Computed values

[DSH] K2UO4 in I4/mmm, +3% biaxial strain in the (100) plane: calculated band gap = 6.2 eV
[DFT (PBEsol)] Cd₅HgS₃Te₃ in Cm, ε_biax = +1.6% in the (001) plane, all other strains zero: mean in-plane normal stress in the tension-positive convention = 1.617 GPa
[SCAN] ZnIn₂ in Fm3̄m (remark: doubtful): avg. Fermi velocity v_F = 13.67 10⁵ m/s
[WC] RbBiS₂ in R3m (remark: doubtful): hole conductivity effective mass (directional harmonic mean) = 1.888 m_e
[r2SCAN meta-GGA] Ga₂Sb₂NP₃ in P3m1: mass density = 4.632 g/cm³, average nearest-neighbor distance = 2.326 Å, lattice constant a = 3.817 Å, unit cell dimension c = 13.92 Å, mean distance d_avg of the 4 nearest atoms from the Sb site = 2.581 Å
[SevenNet-0 (machine-learned potential)] lutetium pyrosilicate in C2/m: incompressibility = 148 GPa
[r2SCAN meta-GGA] Ru2CoPt4Ti in P4/mmm (remark: not the ground state): formation enthalpy = -0.4 eV per atom
[DFT (PBEsol)] Ti₄PbSb in P6̄m2: formation enthalpy = -0.3 eV per atom
[r2SCAN meta-GGA] Y₂S₂Te in Immm: calculated min. direct gap = 2.465 eV
[DFT (PBEsol)] Ir₂AgCuAl₆ in P3m1: cell volume per atom = 16 A^3/atom
[r²SCAN+rVV10] La₂Pd₄Pt₂Al in C2/m: DOS within ~0.2 eV of E_F = 0.345 states/eV per atom
[rev-vdW-DF2] In₂B₂N₃As in Imm2: formation enthalpy = 0.1 eV per atom
[GFN1-xTB (tight binding)] Ge₂Si₅C in P3m1, at 3 GPa: DOS within ~0.2 eV of E_F = 0.079 states/eV per atom
[AM05] Au₃Mg in I4/mmm, uniaxially strained by +2% along [001]: DOS within ~0.2 eV of E_F = 0.304 states/eV per atom, avg. Fermi velocity v_F = 11.14 10⁵ m/s
[HSE06+D3(BJ)] TaSn₃S₈ in P3̄m1: DOS within ~0.4 eV of E_F = 0.127 states/eV per atom
[PET-OMat-S (machine-learned potential)] Mg₂Ni₈ZnAu in P4̄m2: modulus of rigidity (Hill average) = 59.23 GPa, Hill-averaged Young's modulus = 156.3 GPa, elastic stiffness constant C11 = 228.1 GPa, elastic stiffness constant C12 = 92.66 GPa, elastic stiffness constant C13 = 112.2 GPa, elastic stiffness constant C33 = 208.6 GPa
[TM] Li₂AgTaSeS₃ in Cm, Cm ordered phase, 50% dissimilar pairs (remark: doubtful: it includes the strain energy of another functional's geometry): formation enthalpy = -0.7 eV per atom
[r²SCAN+rVV10] zirconium(IV) sulfide in P6₃mc: m_e* = 0.71 m_e
[TM] In₂GaSbAs₄ in I4̄2m: calculated band gap = 0.0 eV
[HSE06+D3(BJ)] C₇H₅IO₂ in P2₁, at 3 GPa (remark: without LO-TO splitting): highest phonon wavenumber at q = 0 (without LO–TO splitting) = 3259 cm⁻¹
[DFT (PBEsol)] Cu3AuS2 in R32: incompressibility = 71 GPa
[PBEsol+DMFT] Fe₆Si₃N₂ in R3̄m, at 6 GPa: long-time d-shell moment in the paramagnet (maximum over sites) = 1.491 μ_B, maximum instantaneous local moment of a d shell = 2.297 μ_B, mass enhancement factor = 2.349
[HSE06 hybrid DFT] layered perovskite strontium pyroniobate in Cmc2₁, uniaxially strained by -2.4% along [001]: calculated min. direct gap = 4.172 eV; vs measured: unstrained Sr2Nb2O7 (layered perovskite, Cmc21): band gap = 3.9 eV
[WC] PbHg₂S₂Se in Cmc2₁: calculated min. direct gap = 1.418 eV